formula & space group & system & functional & remark & result \\
\hline
ordered SrCaMgAs$_{0.5}$P$_{1.5}$ & Cm, No. 8 & - & DFT (r2SCAN) & without LO-TO splitting & top zone-centre optical mode 344 cm-1 \\
ZrPtGe (zirconium platinum germanide) & P-6m2, No. 187 & - & RPA@r²SCAN & - & formation energy per atom -0.98 eV/atom \\
YZn$_{2}$AlSi (yttrium zinc aluminum silicide) & Imm2, No. 44 & - & DFT (PBEsol) & - & ρ(300 K) 32.2 uOhm cm \\
WTiMo2S8 & P-6m2 & - & HSEsol+SOC & - & mean density of states in a window of roughly ±0.4 eV centred on E$_{F}$ 0.094 states/eV per atom \\
intermetallic Nb$_{4}$Ag$_{3}$ & P6/mmm, No. 191 & - & DFT (r2SCAN) & - & D$_{calc}$ 9.308 g/cm^3; average nearest-neighbor distance ⟨d$_{NN}$⟩ 2.656 Å; lattice parameter a 5.245 Å; c-axis length 5.206 Å; mean Ag-site bond distance (CN = 4) 2.622 Å \\
Ba4SeS2Te & Pmmm & - & DD-r²SCANH & - & calculated band-gap energy 3.32 eV \\
Cu2Te2S & C2/m & +1.5% biaxial strain in the (001) plane & DFT (PBEsol) & - & atomic volume 22.0 Å^3/atom \\
intermetallic V$_{4}$Pt & C2/m, No. 12 & - & DFT (PBEsol) & - & θ$_{D}$ from elastic constants 395.9 K \\